| compound | space group | system | functional | theoretical Eg^dir [eV] |
|---|---|---|---|---|
| BaNa2Se4Si | No. 121 | - | r2SCAN+SOC | 2.660 |
| SSe3Sr4 | No. 13 | - | HSE06 hybrid DFT | 3.145 |
| AsGa3NSb | No. 8 | (0 1 0) surface plane, film thickness 3.8 Å | MGGAC | 2.469 |
| Ag2SiTe3 | No. 36 | (0 1 0) surface plane, film thickness 3.8 Å | HSE06 hybrid DFT | 2.243 |